- As vacancy near the interface of Al2O3 on cation-terminated In0.5Ga0.5As(001), at a depth of 7.9 Å in In0.5Ga0.5As from interface 2 with Al2O3, bottom In0.5Ga0.5As(001) face with cation termination, site with bonds to 2 Ga and 2 In: HSE (remark: one site in one model; one charge is only metastable; this method missed its lab check; includes rebonding) vertical trap level above EV of In0.5Ga0.5As, charge state +2 → +1 0.15 eV, E_rel (q: +2 → +1, after the vertical transition) 0.74 eV, configuration coordinate displacement ΔQ for the +2/+1 transition 8.8 amu^½ Å